the aqueous cleavage of the Si-H bond of Si-H at a corner of a ten-atom cage cut from silicon and capped with H, as on a (111) face (a cluster model of silicon) by water (helped by NH3), 3 further explicit waters, etchant at 1 mol/L, an alternative to the lowest path found, associative path | r²SCAN-D4/SMD//B3LYP-D4 (remark: this method missed its lab check) | ΔG‡ at 25 °C (maximum rise in G from the reactants or any prior minimum) 98.7 kJ mol⁻¹
HF attack on a SiF₃-N(CH₃)₂ cluster representing SiCN with Si–N bond rupture in aqueous medium, 3 additional explicit H₂O, etchant at 1 mol L⁻¹, alternative pathway (associative) rather than the lowest found | r²SCAN-D4/SMD//B3LYP-D4 (remark: this method missed its lab check; rough, as a constrained structure stands in for a saddle; ωB97M-V's Si-N barriers are far below those from measured etch rates) | ΔG‡ at 25 °C (maximum rise in G from the reactants or any prior minimum) 56.1 kJ mol⁻¹
aqueous oxidation of the Si-Si bond of SiH(OSiH3)(SiH3)-SiH3 (a cluster model of silicon's native oxide) by H2O2 with F⁻, 3 extra waters included explicitly, relative to the preassociated etchant at 1 M, multistep oxidation path | r²SCAN-D4/SMD//B3LYP-D4 (remark: this method missed its lab check) | ΔG‡ at 25 °C (maximum rise in G from the reactants or any prior minimum) 44.4 kJ mol⁻¹ | lg(k/s⁻¹) per bond from Eyring theory at 25 °C and c(preassociated etchant) = 1 mol/L 5.0
aqueous-phase HF attack cleaving the Ge–N linkage of the GeF₃-NHGe(OH)₃ cluster representing an oxidized germanium nitride surface, 3 additional explicit H₂O, etchant at 1 mol L⁻¹, alternative pathway (associative) rather than the lowest found | ωB97M-V/SMD//B3LYP-D4 (remark: this method missed its lab check) | ΔG‡ at 25 °C (maximum rise in G from the reactants or any prior minimum) 57.0 kJ mol⁻¹
oxidation of the Ga–As bond in the GaAs cluster model GaCl₂(H₂O)-AsH₂ by Br₂ in aqueous solution, 3 more waters included explicitly, 1 mol dm⁻³ etchant, oxidation proceeds stepwise | PBE0-D3(BJ)/SMD//B3LYP-D4 (remark: this method missed its lab check; the metal has fewer neighbors than in many solids, so may react far more easily than its film; the metal may hold too few waters; ωB97M-V's barriers on metals are below measured ones) | ΔG‡ at 25 °C (maximum rise in G from the reactants or any prior minimum) 5.8 kJ mol⁻¹ | log10 of the reaction rate per bond in 1/s from the Eyring equation at 25 °C with 1 M etchant 11.8
H₃PO₄ attack on a Ga(OH)₂(H₂O)-PH₂ cluster representing GaP with Ga–P bond rupture in aqueous medium, extra explicit waters: 4, etchant: 1 M, path: new group binds to the metal first | LC-ωPBE-D3(BJ)/SMD//B3LYP-D4 (remark: this method missed its lab check; the metal has fewer neighbors than in many solids, so may react far more easily than its film; the metal may hold too few waters; ωB97M-V's barriers on metals are below measured ones) | ΔG‡ at 25 °C (maximum rise in G from the reactants or any prior minimum) 55.7 kJ mol⁻¹ | log10 of the reaction rate per bond in 1/s from the Eyring equation at 25 °C with 1 M etchant 3.0
oxidation of the Ge–Sn bond in the GeSn cluster model GeH₂(OH)-SnH₃ by H₂O₂ in aqueous solution, 3 more waters included explicitly, 1 mol dm⁻³ etchant, oxidation proceeds stepwise | ωB97M-V/SMD//B3LYP-D4 (remark: this method missed its lab check) | ΔG‡ at 25 °C (maximum rise in G from the reactants or any prior minimum) 128.2 kJ mol⁻¹ | log10 of the reaction rate per bond in 1/s from the Eyring equation at 25 °C with 1 M etchant -9.7 | log10 of the bimolecular Eyring rate constant per bond (L mol⁻¹ s⁻¹, 25 °C, dilute limit) -9.7
breaking of the silicon-silicon bond in SiH(SiH₃)₂-SiH₃ (a molecular model of silicon) by the HF₂⁻ ion in water, 1 further explicit water, etchant at 1 mol/L, associative path | DLPNO-CCSD(T)/CBS//B3LYP-D4 plus ωB97M-V/SMD solvation (remark: this method missed its lab check; rough, as its top isn't a saddle; with so few waters the barrier may be far off) | ΔG‡ at 25 °C (maximum rise in G from the reactants or any prior minimum) 125.9 kJ mol⁻¹ | log10 of the reaction rate per bond in 1/s from the Eyring equation at 25 °C with 1 M etchant -9.3